Simulation summary

- BaPbTi2O6 [#38], biaxially strained by -1.5% in the (001) plane: DFT-PBEsol maximum distance from Ti to its first-shell neighbors 2.151 Å, strain component in the direction normal to (001) 1.026 %
- TiO2-II [Pbcn]: DFT-PBE maximum distance from Ti to its first-shell neighbors 2.124 Å
- TiGaSb [#43], biaxially strained by +1.6% in the (010) plane: DFT-PBEsol maximum distance from Ti to its first-shell neighbors 3.481 Å, strain component in the direction normal to (010) -0.700 %
- TiNbGe2 [#65], pressure: 10 GPa: DFT-r2SCAN maximum distance from Ti to its first-shell neighbors 2.549 Å, volumetric strain -6.194 %